## 4H-silicon carbide, W incorporated on the Si sublattice (WSi), 4H crystal, hexagonal (h) silicon lattice site, Q = -1, electron spin 3/2, roughly C3v defect geometry
PBEsol on HSE06 geometries results
remark: a mean over unlike nuclei or directions
sum of C atomic spin populations: 0.70 electrons
sum of Si atomic spin populations: 0.89 electrons
sum of W atomic spin populations: 1.41 electrons